monoclinic SiSeS in C2/m, monoclinic
functional: G0W0 with spin-orbit coupling
calculated band-gap energy: 4.11 eV

orthorhombic CaPtP in Pmc2₁, orthorhombic
functional: DFT-r2SCAN
calculated band-gap energy: 0.00 eV

Ag2GaBO4 in I-4
functional: DFT-HSE06
calculated band-gap energy: 2.07 eV

stannite-type Cu₂ZnGeS₄
functional: DD-r²SCANH with spin-orbit coupling
calculated band-gap energy: 1.60 eV
experiment: band gap = 2.25 eV (stannite, 300 K, direct)